1. amorphous oxide of In and Zn in the atomic ratio 2:1, In atom (bonded to 6 O; 2.75 Å from the defect) at interstitial H (charge +1; as a hydroxyl; nearest metals Zn at 2.3 Å, In at 2.6 Å, In at 2.7 Å, In at 2.8 Å and In at 2.8 Å): LAK on r²SCAN geometries (remark: such values missed their lab check, which had only other elements; a learned potential made the glass) C_Q(¹¹⁵In) -208 MHz
2. amorphous In-Ga-Zn-O (In:Ga:Zn = 4:2:3), In atom (bonded to 5 O; 3.75 Å from the defect) at an O vacancy (charge +2; the missing O was bonded to 2 In, 1 Ga and 1 Zn; nearest metals Zn at 1.8 Å, Ga at 2.5 Å, In at 2.6 Å, In at 2.7 Å and Zn at 3.5 Å): HSE06 on r²SCAN geometries (remark: such values missed their lab check, which had only other elements; a learned potential made the glass; the structure isn't a minimum in HSE06) C_Q(¹¹⁵In) -156 MHz
3. amorphous In-Zn oxide (In:Zn = 5:1), In atom (bonded to 5 O; 3.78 Å from the defect) at an O vacancy holding one H (charge +1; as H on metal; the missing O was bonded to 4 In and 1 Zn; nearest metals Zn at 1.9 Å, In at 2.4 Å, In at 2.6 Å, In at 2.8 Å and In at 2.8 Å): r2SCAN meta-GGA (remark: such values missed their lab check, which had only other elements; a learned potential made the glass; the sign means little, as η is near 1) C_Q(¹¹⁵In) -297 MHz, electric field gradient asymmetry parameter 0.90
4. amorphous oxide of In and Ga in the atomic ratio 3:1, In atom (bonded to 6 O at 2.16 to 2.29 Å), pristine, quenched model 3: r2SCAN meta-GGA (remark: such values missed their lab check, which had only other elements; a learned potential made the glass) C_Q(¹¹⁵In) 207 MHz, electric field gradient asymmetry parameter 0.33
5. amorphous In-Ga-Zn oxide (In:Ga:Zn = 5:1:6), In atom (bonded to 5 O; 3.77 Å from the defect) at interstitial H (charge -1; as H on metal; nearest metals In at 2.1 Å, In at 2.2 Å, In at 2.2 Å, In at 2.9 Å and Zn at 2.9 Å): r2SCAN meta-GGA (remark: such values missed their lab check, which had only other elements; a learned potential made the glass; usually not the lowest form at this charge) C_Q(¹¹⁵In) 189 MHz, electric field gradient asymmetry parameter 0.67
6. amorphous form of In2O3, In atom (bonded to 5 O at 2.06 to 2.28 Å) (the higher in coupling of 2 such), pristine, quenched model 4: r2SCAN meta-GGA (remark: such values missed their lab check, which had only other elements; a learned potential made the glass) C_Q(¹¹⁵In) 269 MHz, electric field gradient asymmetry parameter 0.59
7. amorphous In-Ga-Zn-O (In:Ga:Zn = 2:1:1), In atom (bonded to 6 O; 3.66 Å from the defect) at interstitial H (charge +1; as a hydroxyl; nearest metals Zn at 2.4 Å, Ga at 2.5 Å, In at 2.7 Å, Zn at 2.8 Å and Ga at 3.1 Å): r2SCAN meta-GGA (remark: such values missed their lab check, which had only other elements; a learned potential made the glass) C_Q(¹¹⁵In) 204 MHz, electric field gradient asymmetry parameter 0.14
8. InGaZnO4 (amorphous, quench rate = 3 K/ps), In atom (bonded to 5 O; 3.92 Å from the defect) at an O vacancy holding one H (charge +1; as H on metal; the missing O was bonded to 2 In and 1 Zn; nearest metals Zn at 1.8 Å, In at 2.1 Å, In at 2.1 Å, Ga at 3.3 Å and Zn at 3.5 Å): LAK on r²SCAN geometries (remark: such values missed their lab check, which had only other elements; a learned potential made the glass) C_Q(¹¹⁵In) 101 MHz